First-principles data

Calculations on an In atom (neighbours O at 2.14, 2.18, 2.19, 2.20, 2.26 and 2.28 Å; nearest metal In at 2.95 Å) in amorphous In-Zn-O with In:Zn = 2:1 (pristine structure from quench run 6) with LAK ΔSCF on r2SCAN geometries (remark: not checked against measurements; a learned potential made the glass) yield an In 3d chemical shift in binding energy, referenced to the average of all In sites in the defect-free film of -0.14 eV.

Calculations on an In atom (with a share of the trapped electrons; neighbours O at 2.14, 2.22, 2.23, 2.25 and 2.42 Å; nearest metal Ga at 2.64 Å; 2.36 Å from the defect) at an O vacancy holding one H (charge -1; as H on metal; the missing O was bonded to 3 In and 1 Ga; nearest metals Ga at 1.5 Å, In at 2.4 Å, In at 2.4 Å, In at 2.5 Å and Ga at 3.6 Å) in amorphous In-Ga-O with In:Ga = 1:1 with HSE06 ΔSCF on r2SCAN geometries (remark: not checked against measurements; a learned potential made the glass; it may ionize in a larger cell; metals trap two of the electrons, and in HSE06 such forms are almost never as stable as charge +1; without the cell's charged background, about 0.2 eV higher per unit of positive charge) yield an In 3d chemical shift in binding energy, referenced to the average of all In sites in the defect-free film of -0.55 eV.

Calculations on an In atom (with a share of the trapped electrons; neighbours O at 2.12, 2.22 and 2.26 Å; nearest metal Zn at 3.05 Å; 1.47 Å from the defect) at an O vacancy with one H 2.8 Å away (charge -1; as H on metal; the missing O was bonded to 2 In, 1 Ga and 1 Zn; the metals nearest to the vacant site are In at 1.5 Å, In at 2.1 Å, Zn at 2.2 Å, Ga at 2.2 Å and Ga at 3.4 Å) in a-In–Ga–Zn–O with cation ratio In:Ga:Zn = 3:1:2 with LAK ΔSCF on r2SCAN geometries (remark: not checked against measurements; a learned potential made the glass; metals trap two of the electrons, and in HSE06 such forms are almost never as stable as charge +1; without the cell's charged background, about 0.2 eV higher per unit of positive charge) yield an In 3d chemical shift in binding energy, referenced to the average of all In sites in the defect-free film of -0.12 eV.

Calculations on an In atom (with a share of the trapped electrons; neighbours O at 2.17, 2.21, 2.23 and 2.28 Å; nearest metal In at 2.85 Å; 1.71 Å from the defect) at an O vacancy (charge 0; the missing O was bonded to 3 In and 1 Ga; nearest metals In at 1.7 Å, In at 2.3 Å, Ga at 2.5 Å, Ga at 2.8 Å and In at 2.8 Å) in amorphous In-Ga-Zn oxide (In:Ga:Zn = 2:3:1) with HSE06 ΔSCF on r2SCAN geometries (remark: not checked against measurements; a learned potential made the glass) yield an In 3d chemical shift in binding energy, referenced to the average of all In sites in the defect-free film of -0.52 eV.

With HSE06 ΔSCF on r2SCAN geometries, we obtain for the metal atom (of those within 4 Å) whose 1s level changes most at interstitial H (charge +1) in amorphous In-Zn-O with In:Zn = 5:1 (remark: not checked against measurements; a learned potential made the glass; without the cell's charged background, about 0.2 eV higher per unit of positive charge; some sites include a lasting rearrangement of the glass) a ΔE_B(In 3d) relative to the In average in the defect-free film (mean of 21 sites where the atom is In) of 0.14 eV, an In 3d XPS binding-energy shift from the element's average in the defect-free film (lowest of 21 sites occupied by In) of -0.37 eV, a shift in In 3d core-electron binding energy (ΔCEBE) from the In average of the film without defects, maximum of 21 indium sites of 0.45 eV, an In 3d BE shift vs. the defect-free film's In mean (average of the 3 sites with 4 O as bonded neighbors) of 0.28 eV, an In 3d BE shift vs. the defect-free film's In mean (average of the 11 sites with 5 O as bonded neighbors) of 0.25 eV and an In 3d BE shift vs. the defect-free film's In mean (average of the 7 sites with 6 O as bonded neighbors) of -0.09 eV.

With PBEsol ΔSCF on HSE06 geometries, we obtain for an In atom (bonded to 5 O at 2.17 to 2.27 Å and 1 N at 2.20 Å; bonded to the added N; 2.1 Å into the amorphous In2O3 from the interface) at an O vacancy with added N (charge -1; at the interface) in a stack of a-HfO2 on a-In2O3 (remark: atoms' shifts narrowly missed their lab check; one small model of the interface) an In 3d core-level shift relative to the same atom in the defect-free structure of -0.40 eV, an initial-state contribution to the In 3d core-level shift relative to the same atom without the defect of -0.31 eV and a final-state component of the In 3d CLS vs. the same atom in the defect-free cell of -0.09 eV.

With r2SCAN ΔSCF, we obtain for an In atom (with a share of the trapped electrons; neighbours O at 2.14, 2.15 and 2.20 Å; nearest metal Zn at 2.58 Å; 1.81 Å from the defect) at an O vacancy (charge 0; the missing O was bonded to 2 In and 2 Zn; nearest metals In at 1.8 Å, Zn at 1.8 Å, Zn at 2.5 Å, In at 2.7 Å and Zn at 3.1 Å) in amorphous In-Zn oxide (In:Zn = 1:2) (remark: not checked against measurements; a learned potential made the glass) an In 3d chemical shift in binding energy, referenced to the average of all In sites in the defect-free film of -0.25 eV.

Calculations on an In atom (neighbours O at 2.12, 2.17, 2.17, 2.21 and 2.36 Å; H at 1.92 Å; nearest metal In at 3.14 Å; 1.92 Å from the defect) at an O vacancy holding one H (charge +1; as H on metal; the missing O was bonded to 3 In and 1 Zn; nearest metals In at 2.1 Å, In at 2.2 Å, Zn at 2.6 Å, In at 2.7 Å and Zn at 2.9 Å) in a-In–Ga–Zn–O with cation ratio In:Ga:Zn = 3:1:1 with LAK ΔSCF on r2SCAN geometries (remark: not checked against measurements; a learned potential made the glass; without the cell's charged background, about 0.2 eV higher per unit of positive charge) yield an In 3d chemical shift in binding energy, referenced to the average of all In sites in the defect-free film of 0.09 eV.

Calculations on In on Ge's site next to interstitial H in diamond-cubic Ge (space group Fd-3m) (at the measured lattice, charge 0, atom: In with 1 H at 1.88 Å and 3 Ge at 2.52 to 2.55 Å, part of the defect) with HSE06 ΔSCF on r2SCAN geometries (remark: such values missed their lab check, which had only other elements; one k-point can split like atoms by about 0.3 eV) yield an In 3d BE shift referenced to the indium-on-germanium defect with charge -1 of 0.76 eV.

With HSE06 ΔSCF on r2SCAN geometries, we obtain for an In atom (with a share of the trapped electrons; neighbours O at 2.09, 2.15, 2.29 and 2.33 Å; nearest metal In at 2.67 Å; 3.69 Å from the defect) at interstitial H (charge -1; as a hydroxyl; nearest metals Ga at 2.4 Å, Zn at 2.4 Å, In at 2.5 Å, In at 2.8 Å and Ga at 3.3 Å) in amorphous InGaZnO4 (cooled at 3 K/ps) (remark: not checked against measurements; a learned potential made the glass; it may ionize in a larger cell; metals trap two of the electrons, and in HSE06 such forms are almost never as stable as charge +1; includes a lasting rearrangement of the glass; without the cell's charged background, about 0.2 eV higher per unit of positive charge) an In 3d chemical shift in binding energy, referenced to the average of all In sites in the defect-free film of -0.71 eV.

With r2SCAN ΔSCF, we obtain for an In atom (neighbours O at 2.07, 2.09, 2.11, 2.14 and 2.15 Å; nearest metal In at 2.96 Å; 2.2 Å from the defect) at an O vacancy (charge +2; the missing O was bonded to 4 In; nearest metals In at 2.2 Å, In at 2.5 Å, In at 2.5 Å, In at 2.6 Å and In at 3.1 Å) in a-In–Ga–Zn–O with cation ratio In:Ga:Zn = 4:1:1 (remark: not checked against measurements; a learned potential made the glass; without the cell's charged background, about 0.2 eV higher per unit of positive charge) an In 3d chemical shift in binding energy, referenced to the average of all In sites in the defect-free film of 0.51 eV.

With HSE06 ΔSCF on r2SCAN geometries, we obtain for a metal with a share of the trapped electrons at an O vacancy (charge 0) in a-In–Ga–Zn–O with cation ratio In:Ga:Zn = 2:1:3 (remark: not checked against measurements; a learned potential made the glass; some sites may ionize in a larger cell; some sites include a lasting rearrangement of the glass) a ΔE_B(In 3d) relative to the In average in the defect-free film (mean of 24 sites where the atom is In) of -0.49 eV, an In 3d XPS binding-energy shift from the element's average in the defect-free film (lowest of 24 sites occupied by In) of -0.91 eV, a shift in In 3d core-electron binding energy (ΔCEBE) from the In average of the film without defects, maximum of 24 indium sites of 0.01 eV, a 1-standard-deviation spread of the In 3d XPS chemical shift over the 24 sites at which that atom is indium of 0.27 eV, an In 3d BE shift vs. the defect-free film's In mean (average of the 4 sites with 3 O as bonded neighbors) of -0.40 eV and an In 3d BE shift vs. the defect-free film's In mean (average of the 15 sites with 4 O as bonded neighbors) of -0.46 eV.